{"compound": "Sc2CN", "space_group": "P4/mmm", "method": "MACE-MPA-0 (machine-learned potential)", "bulk modulus [GPa]": 164}
{"compound": "TaN", "space_group": "P-3m1", "system": "neutral Ta vacancy, 36-atom cell", "method": "r2SCAN meta-GGA", "density of states within about 0.4 eV of the Fermi level [states/eV per atom]": 0.300}
{"compound": "MoSe4W", "space_group": "Pmmn, no. 59", "system": "atomically thin sheet, 2L", "method": "PBE+D3(BJ)", "electron affinity [eV]": 3.84}
{"compound": "B2Te5", "space_group": "I4/m, no. 87", "system": "Sb substituting for Te (4-fold site), 1/20 substitution", "method": "DFT (PBE)", "lattice constant a [Å]": 7.974, "lattice constant c [Å]": 6.148, "mean distance from the doped site to its 4 nearest neighbours [Å]": 3.109, "change in volume per atom [%]": -0.566}